Crystal  Case  Theory  Remark  C_Q(⁶⁷Zn) [MHz]
InGaZnO4 quenched into the amorphous state at 270 K ps⁻¹  Zn atom (bonded to 4 O at 1.97 to 2.02 Å), melt-quench model no. 2, without defects  LAK on r2SCAN geometries  such values missed their lab check; a learned potential made the glass  13.5